First-principles data

DD-r²SCANH predicts that a neutral Zn monovacancy (site 8 of 8) in ordered ZnS0.375Te0.625 in Pm (32-atom simulation cell) (remark: doubtful: the moment doesn't fit the electron count, so bands are partly filled on this k-mesh) has a theoretical widest gap near the Fermi level of 1.337 eV, a theoretical gap between filled and empty levels of 0.000 eV, a net spin moment of the cell of 0.500 μB and a largest spin moment on one atom of 0.235 μB. DD-RSH-CAM predicts that Cd2SnO4 in Pbam has a theoretical widest gap near the Fermi level of 3.102 eV and a theoretical gap between filled and empty levels of 3.102 eV.